Simulation summary

tetragonal Cl2CuH4O4Pb2 (P4mm); PBEsol; cell parameter a 5.823 Å; lattice constant c 5.464 Å [experiment: a = 5.87, c = 5.494 Å (diaboleite)]
trigonal B4N3P (P3m1); PET-MAD-S 1.6 (machine-learned potential); cell volume per atom 7 Å3/atom
trigonal GeSi (P3m1), As_Ge, 1/18 substitution; r²SCAN; computed maximum bandgap in the neighbourhood of the Fermi energy 0.324 eV; computed HOMO-LUMO gap 0.000 eV [experiment: Si0.5Ge0.5 (alloy, amorphous): optical gap 1.43 eV (film, hydrogenated a-Si,Ge:H, about 50 at.% Ge, magnetron sputtered, Tauc plot)]
trigonal CdSe3Zn2 (P3m1), In_Cd (site 2 of 2), 1/6 substitution; PBE (remark: doubtful: the moment doesn't fit the electron count, so bands are partly filled on this k-mesh); total spin magnetic moment of the cell 0.778 μB; maximum spin magnetic moment on a single atom 0.131 μB
TiSn3S4Te4 (R3m), neutral S vacancy (next to 3 Sn), 24-atom cell, from the pure elements; PBEsol; energy of formation 1.2 eV
B2PN (Cm); LDA; hole effective mass mh* harmonically averaged over directions 0.480 m_0; Hill-averaged shear modulus GH 207.3 GPa; VRH Young's modulus 482.5 GPa; highest Gamma-point phonon wavenumber of the calculated cell 996.3 cm^-1; ΔE_mix vs. P63mc BN and P63mc BP 525.3 meV atom⁻¹; VRH Poisson's ratio 0.164
Al2As3Ga, (010)-oriented slab, approximately 12 Å thick, {110} in cubic notation, with phosphorus replacing the outermost arsenic; revPBE; valence band maximum below the vacuum level 5.2 eV
monoclinic GeO5SrTi (P21/c); RPBE (remark: doubtful: it includes the strain energy of another functional's geometry); enthalpy of formation -2.4 eV per atom
cubic GeZr (Fm-3m), (001) slab, 21.6 Å slab; PET-OMat-S (machine-learned potential); surface energy 0.9 J/m²
thortveitite-type As2Mg2O7, Si_As, 1/6 substitution; LDA (remark: doubtful: it includes the strain energy of another functional's geometry); ΔE_sub -2.7 eV
FeNi, (110)-oriented slab, approximately 9 Å thick, {100} in cubic notation, with ruthenium replacing the outermost iron; PBEsol; maximum spin magnetic moment on a single atom 2.792 μB
rock-salt LiBr (Fm-3m); PBEsol; cell parameter a 5.411 Å; crystal density 3.641 g/cm³; nearest-neighbor distance averaged over all atoms 2.705 Å; minimum nearest-neighbour distance 2.705 Å [experiment: a = 5.49 Å (NaCl structure, x-ray diffraction), density 3.46 g/cm³ (cubic, 298 K)]